Calculated properties

Crystal  Space group  System  Method  Remark  Result
LiTlBa₂Mg₄W₂O₈(PO₄)₄  #12  -  HSE06 hybrid DFT  -  calculated min. direct gap 4.03 eV; calculated E_gap with SO coupling 4.00 eV
ThZr2  P6/mmm  -  r2SCAN meta-GGA  -  V/N 26.9 Å³/atom
Li₄YbMg₄  #139  -  r2SCAN meta-GGA  -  calculated electronic band gap 0.00 eV
CaNi₄Ga  #65  -  r2SCAN meta-GGA  -  bulk elastic modulus 135 GPa
TiMo3C4  R3m  -  r2SCAN meta-GGA  -  V/N 10.3 Å³/atom
Hf3Sn2B3  P-6m2  -  DFT (PBEsol)  -  shear modulus 109 GPa; Young's modulus E 262 GPa
Zn₄PS₂Br  #31  -  HSE06 hybrid DFT  -  calculated min. direct gap 2.75 eV; calculated E_gap with SO coupling 2.75 eV; mass per unit volume 4.15 g cm⁻³; energy above the convex hull of competing phases 16 meV atom⁻¹
ZrTiSn₂O₆  #146  -  r2SCAN meta-GGA  -  mass per unit volume 4.59 g cm⁻³; energy above the convex hull of competing phases 83 meV atom⁻¹; cohesive energy of the solid 5.99 eV/atom
Ra₄CuAsS₃  #164  -  r2SCAN meta-GGA  -  shear modulus 24 GPa; Young's modulus E 61 GPa
ThSe₂ (thorium(IV) selenide)  #62  -  r2SCAN+rVV10  -  heat of formation -2.04 eV/atom
W₅ReSi₁₂(001) surface  #67  -  the study of adsorption in HSE06 (starting from r2SCAN's structures)  -  hydrogen adsorption energy calculated with the HSE06 hybrid functional -0.77 eV; chlorine adsorption energy calculated with the HSE06 hybrid functional -0.75 eV; difference in adsorption energies (H minus Cl) at the HSE06 level -0.01 eV
Ba₄TiN₄(100) surface  #2  -  r2SCAN meta-GGA  perhaps lowered by a distortion  specific surface energy 0.56 J/m²
Ba₈ScHf₃Ta₄O₂₄  #221  neutral missing O atom  r2SCAN meta-GGA  -  M_tot(with vacancy) − M_tot(pristine) 0.00 μ_B
Cs2SnTeSe2  C2/m  (110) surface  r2SCAN meta-GGA  -  specific surface energy 0.14 J/m²
InGa3S5  P1  -  HSE06 hybrid DFT  -  calculated electronic band gap 3.10 eV
BaReO₄  #63  -  r2SCAN meta-GGA  -  heat of formation -2.32 eV/atom